First-principles data

[r2SCAN+rVV10 with HSE06 band edges] Ba3InSe4Br [I4/mcm] (remark: only lower bounds): p-type doping limit above the VBM = 0.27 eV, n-type Fermi-level limit below the conduction band edge = 1.13 eV
[r2SCAN with HSE06 band edges] M-terbium tantalate (remark: only lower bounds): p-type doping limit above the VBM = 1.13 eV, n-type Fermi-level limit below the conduction band edge = 0.48 eV
[r2SCAN with HSE06 band edges] parawollastonite (calcium metasilicate) (remark: only lower bounds): p-type doping limit above the VBM = 1.03 eV
[r2SCAN with HSE06 band edges] In₇GeIrO₈ [F-43m]: p-type doping limit above the VBM = 0.76 eV, n-type Fermi-level limit below the conduction band edge = -0.54 eV
[r2SCAN with HSE06 band edges] Cu₂HgSiTe₂S₂ [C2]: p-type doping limit above the VBM = -0.23 eV, n-type Fermi-level limit below the conduction band edge = 0.63 eV
[r2SCAN with HSE06 band edges] ZnInGaO4 [Cmcm]: p-type doping limit above the VBM = 1.41 eV, n-type Fermi-level limit below the conduction band edge = -0.74 eV
[r2SCAN with HSE06 band edges] Cu₂MoO₄ [Fddd]: p-type doping limit above the VBM = -0.06 eV, n-type Fermi-level limit below the conduction band edge = 1.25 eV
[r2SCAN+rVV10 with HSE06 band edges] γ-gallium selenide [R3m]: p-type doping limit above the VBM = -0.84 eV, n-type Fermi-level limit below the conduction band edge = -0.07 eV
[r2SCAN with HSE06 band edges] Zn4SeS3 [R3m] (remark: only lower bounds): p-type doping limit above the VBM = -0.55 eV, n-type Fermi-level limit below the conduction band edge = 0.07 eV
[r2SCAN with HSE06 band edges] Cs2I4O11 [P21/c]: p-type doping limit above the VBM = 1.25 eV, n-type Fermi-level limit below the conduction band edge = 1.69 eV
[r2SCAN with HSE06 band edges] Y₂ScInS₆ [R3]: p-type doping limit above the VBM = 0.83 eV, n-type Fermi-level limit below the conduction band edge = 0.16 eV
[r2SCAN with HSE06 band edges] Ca₅Al₂P₆ [Pbam]: p-type doping limit above the VBM = -0.48 eV, n-type Fermi-level limit below the conduction band edge = -0.21 eV
[r2SCAN+rVV10 with HSE06 band edges] rhombohedral bismuth selenide [R-3m]: p-type doping limit above the VBM = -0.11 eV, n-type Fermi-level limit below the conduction band edge = -0.31 eV
[r2SCAN with HSE06 band edges] Ba5Si2N6 [P212121]: p-type doping limit above the VBM = 0.54 eV
[r2SCAN with HSE06 band edges] LiGaSi₂O₆ clinopyroxene [C2/c] (remark: only lower bounds; The perfect crystal gains by a distortion that a defect or a carrier set off in another calculation, so it is probably unstable at 0 K, and these numbers are for the undistorted form): p-type doping limit above the VBM = 1.58 eV, n-type Fermi-level limit below the conduction band edge = 1.57 eV
[r2SCAN+rVV10 with HSE06 band edges] Sr₅Al₂Sb₆ [Pnma]: p-type doping limit above the VBM = -0.20 eV, n-type Fermi-level limit below the conduction band edge = 0.16 eV
[r2SCAN with HSE06 band edges] Ca₃Si₈P₁₄ [P2₁/c]: p-type doping limit above the VBM = 0.23 eV, n-type Fermi-level limit below the conduction band edge = 0.04 eV
[r2SCAN with HSE06 band edges] LiInMo₃O₈ [P3m1] (remark: only lower bounds): p-type doping limit above the VBM = 0.41 eV, n-type Fermi-level limit below the conduction band edge = 0.09 eV
[r2SCAN+rVV10 with HSE06 band edges] Ge₃F₈ [P2₁/c]: p-type doping limit above the VBM = 1.56 eV
[r2SCAN with HSE06 band edges] ordered In₀.₅Al₀.₅N [Pna2₁]: p-type doping limit above the VBM = 0.28 eV, n-type Fermi-level limit below the conduction band edge = -1.32 eV
[r2SCAN with HSE06 band edges] ZnSc₂S₄ [Fd-3m]: p-type doping limit above the VBM = 0.23 eV, n-type Fermi-level limit below the conduction band edge = -0.92 eV
[r2SCAN with HSE06 band edges] Pb5O4(SO4) [P21/c]: p-type doping limit above the VBM = 0.98 eV
[r2SCAN with HSE06 band edges] Sr2TeF2 [I4/mmm]: p-type doping limit above the VBM = -0.40 eV, n-type Fermi-level limit below the conduction band edge = -0.26 eV
[r2SCAN with HSE06 band edges] yttrium pentaphosphate [C2/c] (remark: only lower bounds): p-type doping limit above the VBM = 0.50 eV, n-type Fermi-level limit below the conduction band edge = 2.09 eV